Simulation summary

Crystal  System  Theory  Remark  Result
amorphous oxide with a metal composition of In:Ga:Zn = 5:1:6  O atom (bonded to 2 In and 2 Zn; 2.76 Å from the defect) at interstitial H (charge +1; as a hydroxyl; nearest metals Zn at 2.4 Å, In at 2.5 Å, In at 2.6 Å, In at 2.7 Å and In at 3.0 Å)  HSE06 on r²SCAN geometries  such values missed their lab check; a learned potential made the glass; the structure isn't a minimum in HSE06  ¹⁷O NMR quadrupolar coupling parameter C_Q -2.01 MHz
a-In2O3  O atom (bonded to 4 In; 3.50 Å from the defect) at an O vacancy (charge 0; the missing O was bonded to 4 In; nearest metals In at 1.9 Å, In at 2.0 Å, In at 2.4 Å, In at 2.5 Å and In at 3.6 Å)  LAK on r²SCAN geometries  such values missed their lab check; a learned potential made the glass; it may ionize in a larger cell  ¹⁷O NMR quadrupolar coupling parameter C_Q -2.72 MHz
amorphous oxide with a metal composition of In:Ga:Zn = 3:1:1  O atom (bonded to 2 In and 1 Ga; 2.55 Å from the defect) at an O vacancy holding two H (charge 0; as two H on metals; the missing O was bonded to 3 In and 1 Zn; nearest metals In at 2.1 Å, In at 2.1 Å, Zn at 2.3 Å, In at 2.5 Å and Zn at 2.9 Å)  LAK on r²SCAN geometries  such values missed their lab check; a learned potential made the glass  ¹⁷O NMR quadrupolar coupling parameter C_Q 4.62 MHz
amorphous oxide with a metal composition of In:Ga:Zn = 1:4:1  O atom (bonded to 1 In and 2 Ga; 3.75 Å from the defect) at an O vacancy holding one H (charge -1; as H on metal; the missing O was bonded to 1 In, 1 Ga and 1 Zn; nearest metals Ga at 1.5 Å, In at 1.8 Å, Zn at 2.3 Å, In at 3.4 Å and Ga at 3.6 Å)  HSE06 on r²SCAN geometries  such values missed their lab check; a learned potential made the glass; metals trap two of the electrons, and in HSE06 such forms are almost never as stable as charge +1  ¹⁷O NMR quadrupolar coupling parameter C_Q 6.13 MHz
amorphous In-Zn oxide (In:Zn = 1:3)  O atom (bonded to 4 In; 3.11 Å from the defect) at interstitial H (charge +1; as a hydroxyl; nearest metals Zn at 2.3 Å, Zn at 2.5 Å, In at 2.8 Å, In at 2.8 Å and In at 3.0 Å)  DFT (r2SCAN)  such values missed their lab check; a learned potential made the glass; includes a lasting rearrangement of the glass  ¹⁷O NMR quadrupolar coupling parameter C_Q -2.01 MHz; EFG asymmetry parameter η 0.11
amorphous In-Ga mixed oxide with a molar In-to-Ga ratio of 3:1  O atom (bonded to 2 In and 1 Ga at 1.90 to 2.10 Å), defect-free quenched configuration #6  r²SCAN with semicore states  such values missed their lab check; a learned potential made the glass  ¹⁷O NMR quadrupolar coupling parameter C_Q 5.29 MHz
amorphous In-Zn mixed oxide with a molar In-to-Zn ratio of 1:5  O atom (bonded to 4 Zn; 3.27 Å from the defect) at an O vacancy with one H 3.5 Å away (charge -1; as H on metal; the missing O was bonded to 1 In and 3 Zn; the metals nearest to the vacant site are In at 1.6 Å, Zn at 1.9 Å, Zn at 2.6 Å, Zn at 2.6 Å and Zn at 3.0 Å)  DFT (r2SCAN)  such values missed their lab check; a learned potential made the glass; metals trap two of the electrons, and in HSE06 such forms are almost never as stable as charge +1; includes a lasting rearrangement of the glass  ¹⁷O NMR quadrupolar coupling parameter C_Q 3.04 MHz; EFG asymmetry parameter η 0.60
a-InGaZnO4  O atom (bonded to 2 In, 1 Ga and 1 Zn; 2.61 Å from the defect) at an O vacancy with one H 3.5 Å away (charge -1; as H on metal; the missing O was bonded to 3 In and 1 Ga; the metals nearest to the vacant site are In at 1.6 Å, In at 1.8 Å, In at 2.2 Å, Zn at 3.5 Å and Ga at 3.6 Å)  LAK on r²SCAN geometries  such values missed their lab check; a learned potential made the glass; metals trap two of the electrons, and in HSE06 such forms are almost never as stable as charge +1  ¹⁷O NMR quadrupolar coupling parameter C_Q -0.90 MHz
amorphous Ga-Zn oxide (Ga:Zn = 2:1)  O atom (neighbours Ga at 1.88 Å (which has 4 O), Ga at 1.88 Å (4 O), Ga at 2.03 Å (5 O); 3.34 Å from the defect) at an O vacancy (charge 0; the missing O was bonded to 2 Ga and 2 Zn; nearest metals Zn at 2.1 Å, Ga at 2.2 Å, Ga at 2.2 Å, Zn at 2.3 Å and Ga at 3.5 Å)  LAK on r²SCAN geometries  such values missed their lab check; a learned potential made the glass  ¹⁷O NMR quadrupolar coupling parameter C_Q 5.36 MHz; EFG asymmetry parameter η 0.13
amorphous oxide with a metal composition of In:Ga:Zn = 10:1:1  O atom (bonded to 2 In, 1 Ga and 1 Zn; to 3 In and 1 Ga without the defect; 4.00 Å from the defect) at interstitial H (charge +1; as a hydroxyl; nearest metals Zn at 2.5 Å, In at 2.7 Å, In at 2.8 Å, In at 2.8 Å and In at 3.4 Å)  DFT (r2SCAN)  such values missed their lab check; a learned potential made the glass  ¹⁷O NMR quadrupolar coupling parameter C_Q 3.03 MHz; EFG asymmetry parameter η 0.45
amorphous In-Zn mixed oxide with a molar In-to-Zn ratio of 5:1  O atom (bonded to 4 In at 2.19 to 2.34 Å), defect-free quenched configuration #4  LAK on r²SCAN geometries  such values missed their lab check; a learned potential made the glass  ¹⁷O NMR quadrupolar coupling parameter C_Q 1.99 MHz
amorphous oxide with a metal composition of In:Ga:Zn = 1:1:4  O atom (neighbours Zn at 1.94 Å (which has 4 O), Zn at 1.98 Å (4 O), Zn at 2.01 Å (4 O), Zn at 2.17 Å (5 O); 2.06 Å from the defect) at an O vacancy (charge +2; the missing O was bonded to 4 Zn; nearest metals Zn at 1.9 Å, Zn at 2.0 Å, Zn at 2.2 Å, Zn at 2.5 Å and Zn at 3.4 Å)  LAK on r²SCAN geometries  such values missed their lab check; a learned potential made the glass; includes a lasting rearrangement of the glass; the sign means little, as η is near 1  ¹⁷O NMR quadrupolar coupling parameter C_Q -2.79 MHz; EFG asymmetry parameter η 0.98
amorphous oxide with a metal composition of In:Ga:Zn = 5:1:3  O atom (bonded to 1 In, 1 Ga and 2 Zn; 2.71 Å from the defect) at an O vacancy holding two H (charge 0; as two H on metals; the missing O was bonded to 2 In, 1 Ga and 1 Zn; nearest metals Zn at 2.1 Å, Ga at 2.1 Å, In at 2.2 Å, In at 2.3 Å and In at 3.4 Å)  LAK on r²SCAN geometries  such values missed their lab check; a learned potential made the glass  ¹⁷O NMR quadrupolar coupling parameter C_Q -2.43 MHz
amorphous oxide with a metal composition of In:Ga:Zn = 4:1:1  O atom (bonded to 2 In and 2 Ga; 2.88 Å from the defect) at interstitial H (charge -1; as a hydroxyl; nearest metals Zn at 2.4 Å, In at 2.7 Å, In at 3.1 Å, Ga at 3.1 Å and Ga at 3.2 Å)  HSE06 on r²SCAN geometries  such values missed their lab check; a learned potential made the glass; it may ionize in a larger cell; metals trap two of the electrons, and in HSE06 such forms are almost never as stable as charge +1; includes a lasting rearrangement of the glass  ¹⁷O NMR quadrupolar coupling parameter C_Q -3.61 MHz
amorphous In-Ga mixed oxide with a molar In-to-Ga ratio of 1:5  O atom (bonded to 1 In and 2 Ga; 3.38 Å from the defect) at an O vacancy holding two H (charge +2; as one H on metal and a hydroxyl; the missing O was bonded to 1 In and 2 Ga; nearest metals Ga at 1.8 Å, Ga at 1.9 Å, In at 2.3 Å, Ga at 3.1 Å and Ga at 3.3 Å)  DFT (r2SCAN)  such values missed their lab check; a learned potential made the glass  ¹⁷O NMR quadrupolar coupling parameter C_Q 5.86 MHz; EFG asymmetry parameter η 0.39
amorphous oxide with a metal composition of In:Ga:Zn = 1:3:2  O atom (bonded to 2 In, 1 Ga and 1 Zn; to 1 In, 1 Ga and 2 Zn without the defect; 3.95 Å from the defect) at interstitial H (charge +1; as a hydroxyl; nearest metals Zn at 2.3 Å, In at 2.6 Å, Ga at 2.8 Å, Zn at 2.9 Å and Ga at 2.9 Å)  HSE06 on r²SCAN geometries  such values missed their lab check; a learned potential made the glass; includes a lasting rearrangement of the glass  ¹⁷O NMR quadrupolar coupling parameter C_Q 3.37 MHz
a-Ga2O3  O atom (bonded to 3 Ga at 1.84 to 1.87 Å), defect-free quenched configuration #8  LAK on r²SCAN geometries  such values missed their lab check; a learned potential made the glass  ¹⁷O NMR quadrupolar coupling parameter C_Q 3.66 MHz
amorphous In-Ga mixed oxide with a molar In-to-Ga ratio of 1:2  O atom (bonded to 1 In and 2 Ga; 3.98 Å from the defect) at an O vacancy with two H 3.5 and 4.1 Å away (charge 0; as two H on metals; the missing O was bonded to 1 In and 2 Ga; the metals nearest to the vacant site are Ga at 2.0 Å, In at 2.0 Å, Ga at 2.3 Å, In at 3.0 Å and In at 3.5 Å)  HSE06 on r²SCAN geometries  such values missed their lab check; a learned potential made the glass  ¹⁷O NMR quadrupolar coupling parameter C_Q 3.94 MHz
amorphous oxide with a metal composition of In:Ga:Zn = 3:2:1  O atom (bonded to 1 In and 2 Ga; 2.70 Å from the defect) at an O vacancy with two H 2.1 and 4.1 Å away (charge +2; as one H on metal and a hydroxyl; the missing O was bonded to 1 In and 2 Ga; the metals nearest to the vacant site are Ga at 2.4 Å, In at 2.5 Å, Ga at 2.6 Å, In at 3.2 Å and In at 3.3 Å)  HSE06 on r²SCAN geometries  such values missed their lab check; a learned potential made the glass; the sign means little, as η is near 1  ¹⁷O NMR quadrupolar coupling parameter C_Q 4.31 MHz
amorphous In-Ga-Zn oxide (In:Ga:Zn = 2:3:1)  O atom (bonded to 1 Ga and 2 Zn at 1.83 to 1.89 Å), defect-free, quenched sample 6  r²SCAN with semicore states  such values missed their lab check; a learned potential made the glass  ¹⁷O NMR quadrupolar coupling parameter C_Q 4.68 MHz
amorphous oxide with a metal composition of In:Ga:Zn = 3:1:2  O atom (bonded to 2 In and 2 Zn; 3.49 Å from the defect) at an O vacancy (charge +2; the missing O was bonded to 3 In; nearest metals In at 2.5 Å, In at 2.6 Å, In at 3.0 Å, Zn at 3.2 Å and Zn at 3.4 Å)  HSE06 on r²SCAN geometries  such values missed their lab check; a learned potential made the glass  ¹⁷O NMR quadrupolar coupling parameter C_Q 2.12 MHz
amorphous In-Ga-Zn oxide (In:Ga:Zn = 1:1:2)  O atom (bonded to 1 Ga and 2 Zn; 3.71 Å from the defect) at an O vacancy with one H 4.3 Å away (charge -1; as H on metal; the missing O was bonded to 2 In and 2 Zn; the metals nearest to the vacant site are In at 1.7 Å, Zn at 1.9 Å, Zn at 2.0 Å, Zn at 2.6 Å and Zn at 3.3 Å)  DFT (r2SCAN)  such values missed their lab check; a learned potential made the glass; it may ionize in a larger cell; metals trap two of the electrons, and in HSE06 such forms are almost never as stable as charge +1; includes a lasting rearrangement of the glass  ¹⁷O NMR quadrupolar coupling parameter C_Q 4.28 MHz; EFG asymmetry parameter η 0.71
amorphous In-Ga-Zn oxide (In:Ga:Zn = 2:1:3)  O atom (bonded to 3 In and 1 Zn; 2.60 Å from the defect) at an O vacancy holding one H (charge -1; as H on metal; the missing O was bonded to 2 In and 2 Zn; nearest metals Zn at 1.5 Å, In at 1.7 Å, Zn at 2.1 Å, In at 2.5 Å and In at 3.5 Å)  LAK on r²SCAN geometries  such values missed their lab check; a learned potential made the glass; it may ionize in a larger cell; metals trap two of the electrons, and in HSE06 such forms are almost never as stable as charge +1  ¹⁷O NMR quadrupolar coupling parameter C_Q 2.60 MHz
amorphous oxide with a metal composition of In:Ga:Zn = 1:2:1  O atom (bonded to 1 In, 2 Ga and 1 Zn; 4.00 Å from the defect) at interstitial H (charge -1; as a hydroxyl; nearest metals Zn at 2.3 Å, Ga at 2.6 Å, In at 2.7 Å, In at 2.7 Å and In at 2.8 Å)  DFT (r2SCAN)  such values missed their lab check; a learned potential made the glass; metals trap two of the electrons, and in HSE06 such forms are almost never as stable as charge +1; includes a lasting rearrangement of the glass  ¹⁷O NMR quadrupolar coupling parameter C_Q -2.57 MHz; EFG asymmetry parameter η 0.49